Calculated properties

MS-PBEl run on Pb₄AsI₅ (P1̄), V(Pb)× (next to 1 As and 5 I), 30-atom cell (remark: doubtful: the moment doesn't fit the electron count, so bands are partly filled on this k-mesh) finished: calculated widest gap near the Fermi level = 0.815 eV, calculated gap between filled and empty levels = 0.000 eV
RS-DDH+SOC run on TlPO₃ (thallium metaphosphate) (P2₁/c) finished: calculated widest gap near the Fermi level = 6.109 eV, calculated gap between filled and empty levels = 6.109 eV